compound	symmetry	theory	result	observed
Ag2ZnSiTe4	I-4	Boltzmann equation in r2SCAN+rVV10	r2SCAN BTE coherent share of κ_lat at 300 K 8.30 %; r2SCAN Boltzmann-transport lattice thermal conductivity anisotropy (highest/lowest direction) at 300 K 1.14; lowest principal lattice thermal conductivity at 300 K from the phonon Boltzmann equation with r2SCAN force constants 1.00 W/m·K; mean relative phonon linewidth at 300 K (dispersion-corrected r2SCAN) 3.8 %; κ_l,avg (300 K, phonon BTE, r2SCAN) 1.10 W/m·K	-
Bi₂O₂(SO₄)	No. 15	Boltzmann equation in r2SCAN	r2SCAN BTE coherent share of κ_lat at 300 K 35.74 %; r2SCAN Boltzmann-transport lattice thermal conductivity anisotropy (highest/lowest direction) at 300 K 1.97; lowest principal lattice thermal conductivity at 300 K from the phonon Boltzmann equation with r2SCAN force constants 0.88 W/m·K; r2SCAN BTE mode-averaged phonon linewidth normalized by frequency at 300 K 6.76 %; mean phonon thermal conductivity at 300 K calculated with the r2SCAN functional 1.28 W/m·K	-
Ca₂Hf₇O₁₆	No. 148	Boltzmann equation in r2SCAN	r2SCAN BTE coherent share of κ_lat at 300 K 13.30 %; r2SCAN Boltzmann-transport lattice thermal conductivity anisotropy (highest/lowest direction) at 300 K 1.01; lowest principal lattice thermal conductivity at 300 K from the phonon Boltzmann equation with r2SCAN force constants 4.74 W/m·K; mean phonon Γ/ω (r2SCAN, 300 K) 2.7 %; mean phonon thermal conductivity at 300 K calculated with the r2SCAN functional 4.75 W/m·K	-
BiScO3	C2/c	Boltzmann equation in r2SCAN	r2SCAN BTE coherent share of κ_lat at 300 K 19.18 %; r2SCAN Boltzmann-transport lattice thermal conductivity anisotropy (highest/lowest direction) at 300 K 1.29; lowest principal lattice thermal conductivity at 300 K from the phonon Boltzmann equation with r2SCAN force constants 2.25 W/m·K; r2SCAN BTE mode-averaged phonon linewidth normalized by frequency at 300 K 2.97 %; mean phonon thermal conductivity at 300 K calculated with the r2SCAN functional 2.47 W/m·K	-
Cu₂Ga₂Se₃S	No. 5	Boltzmann equation in r2SCAN	r2SCAN BTE coherent share of κ_lat at 300 K 1.00 %; r2SCAN Boltzmann-transport lattice thermal conductivity anisotropy (highest/lowest direction) at 300 K 1.11; lowest principal lattice thermal conductivity at 300 K from the phonon Boltzmann equation with r2SCAN force constants 6.76 W/m·K; r2SCAN BTE mode-averaged phonon linewidth normalized by frequency at 300 K 2.10 %; mean phonon thermal conductivity at 300 K calculated with the r2SCAN functional 7.02 W/m·K	-
RuSi₂	No. 64	Boltzmann equation in r2SCAN	r2SCAN BTE coherent share of κ_lat at 300 K 2.38 %; r2SCAN Boltzmann-transport lattice thermal conductivity anisotropy (highest/lowest direction) at 300 K 1.14; lowest principal lattice thermal conductivity at 300 K from the phonon Boltzmann equation with r2SCAN force constants 18.79 W/m·K; mean phonon Γ/ω (r2SCAN, 300 K) 0.4 %; κ_l,avg (300 K, phonon BTE, r2SCAN) 19.93 W/m·K	-
strontium orthoborate	No. 167	Boltzmann equation in r2SCAN	r2SCAN BTE coherent share of κ_lat at 300 K 37.46 %; ratio of the largest to the smallest principal lattice thermal conductivity at 300 K calculated with r2SCAN 1.09; minimum over directions of the r2SCAN lattice thermal conductivity (LTC) at 300 K 1.21 W/m·K; mean phonon Γ/ω (r2SCAN, 300 K) 4.5 %; κ_l,avg (300 K, phonon BTE, r2SCAN) 1.28 W/m·K	-
lanthanum sulfide	No. 62	Boltzmann equation in r2SCAN+rVV10	r2SCAN BTE coherent share of κ_lat at 300 K 7.00 %; r2SCAN Boltzmann-transport lattice thermal conductivity anisotropy (highest/lowest direction) at 300 K 1.88; lowest principal lattice thermal conductivity at 300 K from the phonon Boltzmann equation with r2SCAN force constants 2.05 W/m·K; r2SCAN BTE mode-averaged phonon linewidth normalized by frequency at 300 K 1.80 %; κ_l,avg (300 K, phonon BTE, r2SCAN) 2.85 W/m·K	La2S3 (phase not stated): thermal conductivity 2.3 W/(m K) (293 K)
CaGd₂Te₄	No. 10	Boltzmann equation in r2SCAN	r2SCAN BTE coherent share of κ_lat at 300 K 2.95 %; mean phonon Γ/ω (r2SCAN, 300 K) 1.3 %	-
ilmenite-type zinc metagermanate	No. 148	Boltzmann equation in r2SCAN	r2SCAN BTE coherent share of κ_lat at 300 K 3.87 %; r2SCAN Boltzmann-transport lattice thermal conductivity anisotropy (highest/lowest direction) at 300 K 1.49; lowest principal lattice thermal conductivity at 300 K from the phonon Boltzmann equation with r2SCAN force constants 7.15 W/m·K; r2SCAN BTE mode-averaged phonon linewidth normalized by frequency at 300 K 1.80 %; mean phonon thermal conductivity at 300 K calculated with the r2SCAN functional 9.49 W/m·K	-
Ag₂InGaO₄	No. 164	Boltzmann equation in r2SCAN	r2SCAN BTE coherent share of κ_lat at 300 K 2.21 %; r2SCAN Boltzmann-transport lattice thermal conductivity anisotropy (highest/lowest direction) at 300 K 1.59; lowest principal lattice thermal conductivity at 300 K from the phonon Boltzmann equation with r2SCAN force constants 11.18 W/m·K; r2SCAN BTE mode-averaged phonon linewidth normalized by frequency at 300 K 2.40 %; mean phonon thermal conductivity at 300 K calculated with the r2SCAN functional 13.4 W/m·K	-
Cu₂InAlTe₄	No. 82	Boltzmann equation in r2SCAN	r2SCAN BTE coherent share of κ_lat at 300 K 0.96 %; r2SCAN Boltzmann-transport lattice thermal conductivity anisotropy (highest/lowest direction) at 300 K 1.07; lowest principal lattice thermal conductivity at 300 K from the phonon Boltzmann equation with r2SCAN force constants 7.12 W/m·K; r2SCAN BTE mode-averaged phonon linewidth normalized by frequency at 300 K 1.21 %; κ_l,avg (300 K, phonon BTE, r2SCAN) 7.45 W/m·K; r²SCAN κ_l,avg at T = 300 K and grain size d = 20 nm 1.69 W/m·K	-
Y3BiS6	P21/m	Boltzmann equation in r2SCAN+rVV10	r2SCAN BTE coherent share of κ_lat at 300 K 23.20 %; r2SCAN Boltzmann-transport lattice thermal conductivity anisotropy (highest/lowest direction) at 300 K 2.81; lowest principal lattice thermal conductivity at 300 K from the phonon Boltzmann equation with r2SCAN force constants 0.68 W/m·K; r2SCAN BTE mode-averaged phonon linewidth normalized by frequency at 300 K 4.35 %; κ_l,avg (300 K, phonon BTE, r2SCAN) 1.19 W/m·K	-
ScAlCO	No. 186	Boltzmann equation in r2SCAN	r2SCAN BTE coherent share of κ_lat at 300 K 0.59 %; r2SCAN Boltzmann-transport lattice thermal conductivity anisotropy (highest/lowest direction) at 300 K 1.17; lowest principal lattice thermal conductivity at 300 K from the phonon Boltzmann equation with r2SCAN force constants 23.81 W/m·K; r2SCAN BTE mode-averaged phonon linewidth normalized by frequency at 300 K 0.93 %; κ_l,avg (300 K, phonon BTE, r2SCAN) 26.45 W/m·K	-
SrTeO3	R-3	Boltzmann equation in r2SCAN	r2SCAN BTE coherent share of κ_lat at 300 K 39.51 %; r2SCAN Boltzmann-transport lattice thermal conductivity anisotropy (highest/lowest direction) at 300 K 1.18; lowest principal lattice thermal conductivity at 300 K from the phonon Boltzmann equation with r2SCAN force constants 0.87 W/m·K; r2SCAN BTE mode-averaged phonon linewidth normalized by frequency at 300 K 5.47 %; mean phonon thermal conductivity at 300 K calculated with the r2SCAN functional 0.924 W/m·K	-
KSbO3	R-3	Boltzmann equation in r2SCAN+rVV10	r2SCAN BTE coherent share of κ_lat at 300 K 3.01 %; r2SCAN Boltzmann-transport lattice thermal conductivity anisotropy (highest/lowest direction) at 300 K 2.76; lowest principal lattice thermal conductivity at 300 K from the phonon Boltzmann equation with r2SCAN force constants 3.10 W/m·K; r2SCAN BTE mode-averaged phonon linewidth normalized by frequency at 300 K 1.55 %; r²SCAN+rVV10 κ_l,avg at T = 300 K 6.73 W/m·K	-